First-principles data

We ran r2SCAN+rVV10 on Pt(111) on top of MgB9N(0001) and found that its closest atomic contact across the interface is 2.20 Å and its interfacial dipole shift is 1.55 eV.
We ran r2SCAN+rVV10 on Sb2Se3(101) on top of Cu2GeSe3(010) and found that its work of interfacial separation is 0.265 J/m^2, its closest atomic contact across the interface is 2.48 Å and its interfacial dipole shift is -0.285 eV.
We ran r2SCAN+rVV10 on Pm-3m Sc3InN(100) on I-42m Cu2CdSnTe4(001) and found that its closest atomic contact across the interface is 2.06 Å and its interfacial dipole shift is -1.48 eV.
We ran r2SCAN+rVV10 on CuAl2(110) on top of hexagonal CdS(0001)A (remark: this method failed a lab check: work of separation) and found that its work of interfacial separation is 1.19 J/m^2.
When Nb5Si3(110) on top of Cu3Sn(100) is calculated with r2SCAN+rVV10, the work of interfacial separation is 3.35 J/m^2, the closest atomic contact across the interface is 2.35 Å and the CPD is -0.615 eV.
We ran r2SCAN+rVV10 on Fm-3m HfN(100) on Pnma Ir2Si(001) and found that its work of interfacial separation is 3.29 J/m^2, its closest atomic contact across the interface is 2.09 Å and its CPD is -2.87 eV.
We ran r2SCAN+rVV10 on BL WAg2S4 and found that its out-of-plane interlayer stiffness is 44.4 GPa/nm, its shear stiffness Ks is 13.0 GPa/nm and its z_min(upper-layer nuclei) − z_max(lower-layer nuclei) is 2.54 Å.
When MgO(100) with a Re(10-11) overlayer is calculated with r2SCAN+rVV10 with HSE06 band edges (remark: this method failed a lab check: a barrier's change between two metals on one substrate), the Ec − EF at the interface is 2.72 eV and the EF − Ev at the interface is 3.98 eV.
When CuInTe2(001) on top of SrMg2N2(0001) is calculated with r2SCAN+rVV10, the work of interfacial separation is 0.729 J/m^2, the closest atomic contact across the interface is 2.17 Å and the interfacial dipole shift is 2.16 eV.
We ran r2SCAN+rVV10 on Sn(100) on top of ScAl3N4(010) [wurtzite (11-20)] and found that its closest atomic contact across the interface is 2.25 Å and its interfacial dipole shift is 1.09 eV.
When 1L-ScOBr/1L-WS2 is calculated with r2SCAN+rVV10 with HSE06 band edges (remark: this method failed a lab check: barrier for holes), the hole barrier from WS2 into ScOBr is 2.25 eV.
When I-42d ZnGeP2(110) on I-42d CuGaSe2(110) is calculated with r2SCAN+rVV10 with HSE06 band edges, the hole barrier from ZnGeP2 into CuGaSe2 is -0.0286 eV and the electron barrier from CuGaSe2 into ZnGeP2 is 0.475 eV.